Within DFT-r2SCAN, Ag₆PdF₁₂ [R-3] is found to have a mean on site force constant (Ag) of 104 N/m, a mean on site force constant (Pd) of 639 N/m and a mean on site force constant (F) of 77 N/m. Within DFT-r2SCAN, RbInP₂O₇ [P2₁/c] is found to have a mean on site force constant (Rb) of 36 N/m, a mean on site force constant (In) of 288 N/m, a mean on site force constant (P) of 1029 N/m and a mean on site force constant (O) of 363 N/m. Within r2SCAN+rVV10, K₂NaGaP₂ [Ibam] is found to have a mean on site force constant (K) of 31 N/m, a mean on site force constant (Na) of 51 N/m, a mean on site force constant (Ga) of 126 N/m and a mean on site force constant (P) of 100 N/m. Within DFT-r2SCAN, BaAlGeF [P4/nmm] is found to have a mean on site force constant (Ba) of 90 N/m, a mean on site force constant (Al) of 101 N/m, a mean on site force constant (Ge) of 106 N/m and a mean on site force constant (F) of 61 N/m. Lu2(CN2)3 [R-3c] was studied in DFT-r2SCAN, where its mean on site force constant (Lu) equals 223 N/m, its mean on site force constant (C) equals 901 N/m and its mean on site force constant (N) equals 523 N/m. Within DFT-r2SCAN, K₂PdO₂ [Immm] is found to have a mean on site force constant (K) of 53 N/m, a mean on site force constant (Pd) of 317 N/m and a mean on site force constant (O) of 152 N/m. Within DFT-r2SCAN, Ge₂P₂S₆ [P2₁/c] is found to have a mean on site force constant (Ge) of 86 N/m, a mean on site force constant (P) of 360 N/m and a mean on site force constant (S) of 144 N/m. Within DFT-r2SCAN, Ca2TeO5 [C2/c] is found to have a mean on site force constant (Ca) of 125 N/m, a mean on site force constant (Te) of 737 N/m and a mean on site force constant (O) of 217 N/m. Within DFT-r2SCAN, BaPtF [R-3m] is found to have a mean on site force constant (Ba) of 80 N/m, a mean on site force constant (Pt) of 199 N/m and a mean on site force constant (F) of 45 N/m. C4H13NO6P2Zn [P-1] was studied in r2SCAN+rVV10, where its mean on site force constant (N) equals 1011 N/m, its mean on site force constant (H) equals 232 N/m, its mean on site force constant (Zn) equals 204 N/m, its mean on site force constant (C) equals 771 N/m, its mean on site force constant (P) equals 959 N/m and its mean on site force constant (O) equals 361 N/m. SrAg₂RuF₈ [P2/m] was studied in DFT-r2SCAN, where its mean on site force constant (Ag) equals 61 N/m, its mean on site force constant (Sr) equals 99 N/m, its mean on site force constant (Ru) equals 660 N/m and its mean on site force constant (F) equals 113 N/m. Within DFT-r2SCAN, YAlO₃ [R-3c] is found to have a mean on site force constant (Y) of 213 N/m, a mean on site force constant (Al) of 348 N/m and a mean on site force constant (O) of 236 N/m.